Computed values

Within DFT (r2SCAN), double perovskite Ca<sub>2</sub>InOsO<sub>6</sub> is found to have an elastic constant (C44) of 83.5 GPa, an elastic constant (C55) of 64.6 GPa, an elastic constant (C66) of 81.2 GPa, an elastic constant (C15) of -2.8 GPa, an elastic constant (C25) of 4.5 GPa and an elastic constant (C35) of -4.6 GPa.

Ca<sub>2</sub>HfO<sub>4</sub> in Pbca was studied in DFT (r2SCAN), where its elastic constant (C44) equals 67.6 GPa, its elastic constant (C55) equals 76.9 GPa and its elastic constant (C66) equals 80.2 GPa.

Within DFT (r2SCAN), Ba<sub>2</sub>Ag<sub>2</sub>Zn in C2/m is found to have an elastic constant (C44) of 11.5 GPa, an elastic constant (C55) of 10.2 GPa, an elastic constant (C66) of 11.4 GPa, an elastic constant (C15) of -1.9 GPa, an elastic constant (C25) of -3.4 GPa and an elastic constant (C35) of -4.5 GPa.

CrMnB in Fddd was studied in DFT (r2SCAN), where its elastic constant (C11) equals 507 GPa, its elastic constant (C12) equals 67.1 GPa, its elastic constant (C13) equals 79.0 GPa, its elastic constant (C22) equals 468 GPa, its elastic constant (C23) equals 98.0 GPa and its elastic constant (C33) equals 448 GPa.

Within DFT (r2SCAN), PdPt<sub>4</sub>Zn<sub>5</sub> in P4/mmm is found to have an elastic constant (C11) of 314 GPa, an elastic constant (C12) of 105 GPa, an elastic constant (C13) of 163 GPa, an elastic constant (C33) of 226 GPa, an elastic constant (C44) of 86.5 GPa and an elastic constant (C66) of 61.8 GPa.

Within r²SCAN+rVV10, MnN2F2 in C2/m (remark: elastically unstable) is found to have an elastic constant (C11) of 82.2 GPa, an elastic constant (C12) of 32.1 GPa, an elastic constant (C13) of 13.0 GPa, an elastic constant (C22) of 82.0 GPa, an elastic constant (C23) of 14.0 GPa and an elastic constant (C33) of 19.9 GPa.

Within DFT (r2SCAN), CaScAu2 in P4/mmm is found to have an elastic constant (C11) of 109 GPa, an elastic constant (C12) of 64.7 GPa, an elastic constant (C13) of 57.6 GPa, an elastic constant (C33) of 119 GPa, an elastic constant (C44) of 27.8 GPa and an elastic constant (C66) of 35.4 GPa.

Y<sub>2</sub>GeSi in P2<sub>1</sub>/m was studied in DFT (r2SCAN), where its elastic constant (C44) equals 93.0 GPa, its elastic constant (C55) equals 65.7 GPa, its elastic constant (C66) equals 53.6 GPa, its elastic constant (C15) equals -11.7 GPa, its elastic constant (C25) equals 16.5 GPa and its elastic constant (C35) equals 0.2 GPa.

Within r²SCAN+rVV10, PdTeSe3 in P-1 is found to have an elastic constant (C44) of 21.8 GPa, an elastic constant (C55) of 7.9 GPa, an elastic constant (C66) of 4.8 GPa, an elastic constant (C14) of 0.3 GPa, an elastic constant (C15) of -0.7 GPa and an elastic constant (C16) of -2.6 GPa.

FrIrO3 in P63/mmc was studied in DFT (r2SCAN), where its elastic constant (C11) equals 45.0 GPa, its elastic constant (C12) equals 22.4 GPa, its elastic constant (C13) equals 10.7 GPa, its elastic constant (C33) equals 268 GPa and its elastic constant (C44) equals 6.5 GPa.

Within DFT (r2SCAN), Rh3Pt4 in Immm is found to have an elastic constant (C11) of 408 GPa, an elastic constant (C12) of 182 GPa, an elastic constant (C13) of 156 GPa, an elastic constant (C22) of 287 GPa, an elastic constant (C23) of 180 GPa and an elastic constant (C33) of 395 GPa.

Within DFT (r2SCAN), Rh3CuZn4 in I4/mmm is found to have an elastic constant (C11) of 303 GPa, an elastic constant (C12) of 84.0 GPa, an elastic constant (C13) of 151 GPa, an elastic constant (C33) of 236 GPa, an elastic constant (C44) of 103 GPa and an elastic constant (C66) of 40.8 GPa.